When the reaction Ir(hfac)(CO)2* → Ir(hfac)(CO)* + CO* on Ir(211) precovered with 5.5 CH3 per nm² (1.82 nm² cell, hfac: hexafluoroacetylacetonate) is calculated with rev-vdW-DF2 (remark: the saddle has no imaginary mode on a rigid slab), the Ir–C distance in the transition state, breaking bond is 2.22 angstrom, the q_Bader(ads) at the TS is -0.82 e and the zero-point energy correction to the forward activation energy is -0.01 eV.